Simulation summary

Compound	Case	Method	Remark	Result
interstitial O in amorphous InGaZnO4 (cooled at 270 K/ps)	at a site where it rests at charge 0 as a peroxide ion, with O bonded to Ga at 2.05 Å, and O bonded to Zn at 1.98 Å, In at 2.28 Å, In at 2.29 Å	DD-PBE0	a learned potential made the glass; not checked against measurements, and a related check on crystals missed; a single hole may be bound too weakly; one site in one model; includes a lasting rearrangement of the glass; a lower form of another sort isn't counted	transition level below conduction band (0/-1) 1.29 eV; transition level below conduction band (-1/-2) 1.99 eV; transition level above valence band (0/-1) 2.21 eV; transition level above valence band (-1/-2) 1.51 eV
fluorine substituting for oxygen in amorphous indium gallium zinc oxide (In:Ga:Zn = 1:3:6)	O site with d(O–Ga) = 1.79 Å and d(O–Zn) = 1.90, 2.00 Å in the defect-free cell	HSE06 (relaxed in HSE06)	a learned potential made the glass; not checked against measurements; one site in one model; a lower form of another sort isn't counted	transition level below conduction band (+1/-1) -0.42 eV
amorphous gallium zinc oxide (2:1 Ga:Zn) with one O replaced by Cl	on a host O site, original nearest neighbours Ga (1.84 Å), Ga (1.88 Å) and Zn (1.96 Å)	HISS	a learned potential made the glass; not checked against measurements; one site in one model; includes a lasting rearrangement of the glass	transition level below conduction band (+1/-1) -0.03 eV
interstitially incorporated O2 molecule in amorphous gallium-zinc oxide (Ga:Zn molar ratio of 5:1)	void-adjacent site where it sits as triplet O2 in charge state 0, neither O bonded to a metal	HISS	a learned potential made the glass; not checked against measurements, and a related check on crystals missed; one site in one model	transition level below conduction band (0/-2) 1.33 eV; transition level below conduction band (0/-1) 1.45 eV; transition level below conduction band (-1/-2) 1.21 eV
amorphous indium zinc oxide (2:1 In:Zn) with one O replaced by N	O site, d(O–Zn) = 1.96, 2.04 Å and d(O–In) = 2.13, 2.20 Å in the pristine structure	HISS	a learned potential made the glass; not checked against measurements, and a related check on crystals missed; one site in one model	transition level below conduction band (+1/-1) 0.96 eV; transition level above valence band (+1/-1) 1.88 eV
amorphous indium zinc oxide (5:1 In:Zn) with one O replaced by N	on a threefold-coordinated O site with In neighbors at 2.09, 2.14 and 2.19 Å in the pristine host	HSE06 (relaxed in HSE06)	a learned potential made the glass; not checked against measurements, and a related check on crystals missed; one site in one model	transition level below conduction band (0/-1) 0.05 eV; transition level above valence band (0/-1) 1.90 eV
an interstitial O2 molecule in amorphous In-Zn oxide (In:Zn = 1:3)	at a site beside a void where it rests at charge 0 as a triplet O2 molecule, with O bonded to no metal, and O bonded to Zn at 2.47 Å	HSE06 (relaxed in HSE06)	a learned potential made the glass; not checked against measurements, and a related check on crystals missed; one site in one model	transition level below conduction band (0/-1) 0.51 eV
fluorine substituting for oxygen in amorphous indium gallium zinc oxide (In:Ga:Zn = 3:2:1)	O site, original bond lengths Ga–O 1.91 Å, In–O 2.17 and 2.21 Å, Zn–O 2.24 Å	HISS	a learned potential made the glass; not checked against measurements; one site in one model	transition level below conduction band (+1/-1) -0.68 eV
fluorine substituting for oxygen in amorphous indium gallium zinc oxide (In:Ga:Zn = 5:1:6)	site: O, original coordination: 4 In (1.99, 2.19, 2.20, 2.24 Å)	HISS	a learned potential made the glass; not checked against measurements; one site in one model	transition level below conduction band (+1/-1) -0.25 eV
oxygen vacancy in amorphous indium–gallium–zinc oxide (In:Ga:Zn atomic ratio 4:1:1)	N = 174 atoms, sample 2	DD-PBE0	a learned potential made the glass; not checked against measurements; corrected for the glass's own relaxation	transition level below conduction band (+2/0, between each charge's most stable site) -0.02 eV
N on O's site in amorphous In-Ga-Zn oxide (In:Ga:Zn = 1:3:2)	at an O site originally bonded to Ga at 1.85 Å, Ga at 1.87 Å, Ga at 1.89 Å	HSE06 (relaxed in HSE06)	a learned potential made the glass; not checked against measurements, and a related check on crystals missed; one site in one model	transition level below conduction band (+1/0) 1.38 eV; transition level below conduction band (0/-1) 1.43 eV; transition level above valence band (+1/-1) 1.38 eV; transition level above valence band (+1/0) 1.40 eV; transition level above valence band (0/-1) 1.36 eV
amorphous indium gallium oxide (2:1 In:Ga) with one O replaced by N	O site with d(O–Ga) = 1.81 Å and d(O–In) = 2.14, 2.28 Å in the defect-free cell	HSE06	a learned potential made the glass; not checked against measurements, and a related check on crystals missed; the RPA puts such levels lower in energy; one site in one model	transition level below conduction band (+1/-1) 0.65 eV
interstitial O2 molecule in amorphous In-Ga-Zn oxide (In:Ga:Zn = 2:1:3)	in the configuration beside a void that for defect charge 0 is triplet-state O2, one oxygen atom having a 2.63 Å bond to indium and the other no bond to a metal	DD-PBE0	a learned potential made the glass; not checked against measurements, and a related check on crystals missed; one site in one model	transition level below conduction band (0/-2) 1.03 eV; transition level below conduction band (0/-1) 1.04 eV; transition level below conduction band (-1/-2) 1.02 eV
N on O's site in amorphous In-Ga-Zn oxide (In:Ga:Zn = 2:1:1)	at an O site originally bonded to Ga at 1.83 Å, Ga at 1.84 Å, Zn at 2.03 Å	DD-PBE0	a learned potential made the glass; not checked against measurements, and a related check on crystals missed; a single hole may be bound too weakly; one site in one model	transition level below conduction band (+1/0) 1.05 eV; transition level below conduction band (0/-1) 1.26 eV; transition level above valence band (+1/0) 2.28 eV; transition level above valence band (0/-1) 2.07 eV
interstitial H in amorphous Ga-Zn oxide (Ga:Zn = 1:1)	162-atom sample no. 8	HSE06	a learned potential made the glass; not checked against measurements; the RPA puts such levels lower in energy	transition level below conduction band (+1/-1, between each charge's most stable site, counting only the hydride at -1) -0.46 eV; transition level below conduction band (+1/-1, between each charge's most stable site) -0.46 eV
V_O+2H complex in a-InGaO (In:Ga = 1:5)	averaged across sites	HISS	a learned potential made the glass; not checked against measurements	transition level below conduction band (+2/0) 0.35 eV; transition level below conduction band (+2/0, after any downhill hop at each charge) 0.37 eV
nitrogen substituting for oxygen in amorphous indium gallium zinc oxide (In:Ga:Zn = 10:1:1)	where the host O atom was bonded to Zn at 2.09 Å and to In at 2.08, 2.11 and 2.52 Å	DD-PBE0	a learned potential made the glass; not checked against measurements, and a related check on crystals missed; a single hole may be bound too weakly; one site in one model; may include the glass's own relaxation	transition level below conduction band (+1/0) 0.43 eV; transition level below conduction band (0/-1) 0.97 eV; transition level above valence band (+1/0) 2.19 eV; transition level above valence band (0/-1) 1.65 eV
N on O's site in amorphous In-Ga-Zn oxide (In:Ga:Zn = 1:2:1)	at an O site originally bonded to Ga at 1.85 Å, Zn at 1.94 Å, In at 2.27 Å	HSE06	a learned potential made the glass; not checked against measurements, and a related check on crystals missed; a single hole may be bound too weakly; one site in one model	transition level below conduction band (+1/0) 1.55 eV; transition level below conduction band (0/-1) 0.59 eV; transition level above valence band (+1/0) 1.20 eV; transition level above valence band (0/-1) 2.15 eV
an O vacancy in amorphous In-Zn oxide (In:Zn = 1:1)	mean over 3 sites with 3 In + 1 Zn around the O site	HSE06	a learned potential made the glass; not checked against measurements; the RPA puts such levels lower in energy; leaves out sites that trap nothing; some of its traps are shallow in r2SCAN, and may ionise in a larger cell	transition level below conduction band (+2/0, with both charges kept at one site) -0.16 eV
interstitial hydrogen in amorphous indium gallium oxide (In:Ga = 3:1)	averaged across sites	DD-PBE0	a learned potential made the glass; not checked against measurements; some of its traps are shallow in r2SCAN, and may ionise in a larger cell	transition level below conduction band (+1/-1) -0.66 eV; transition level below conduction band (+1/-1, after any downhill hop at each charge) -0.66 eV; transition level below conduction band (+1/-1, counting only the hydride at -1) -0.93 eV
H_i in a-In-Ga-Zn-O (In:Ga:Zn = 5:1:3)	N = 168 atoms, sample 2	r²SCAN	a learned potential made the glass; not checked against measurements; the RPA puts such levels lower in energy	transition level below conduction band (+1/-1, between each charge's most stable site, counting only the hydride at -1) -1.18 eV; transition level below conduction band (+1/-1, between each charge's most stable site) -1.10 eV
N on O's site in amorphous Ga-Zn oxide (Ga:Zn = 1:5)	at an O site originally bonded to Ga at 1.82 Å, Zn at 1.96 Å, Zn at 2.02 Å, Zn at 2.38 Å	HISS	a learned potential made the glass; not checked against measurements, and a related check on crystals missed; a single hole may be bound too weakly; one site in one model	transition level below conduction band (+1/0) 1.94 eV; transition level below conduction band (0/-1) 1.23 eV; transition level above valence band (+1/0) 1.43 eV; transition level above valence band (0/-1) 2.14 eV
O_i in a-In-Ga-Zn-O (In:Ga:Zn = 3:1:1)	site that forms a peroxide in charge state 0, with one O bonded to In at 2.19 and 2.24 Å and the other to Zn at 2.05 Å and In at 2.21 and 2.22 Å	HSE06	a learned potential made the glass; not checked against measurements, and a related check on crystals missed; a single hole may be bound too weakly; one site in one model	transition level below conduction band (0/-1) 0.33 eV; transition level below conduction band (-1/-2) 0.84 eV; transition level above valence band (0/-1) 1.89 eV; transition level above valence band (-1/-2) 1.38 eV
O vacancy in amorphous In–Ga–O with a cation ratio In:Ga of 1:1	N = 180 atoms, sample 3	HISS	a learned potential made the glass; not checked against measurements; corrected for the glass's own relaxation	transition level below conduction band (+2/0, between each charge's most stable site) -0.07 eV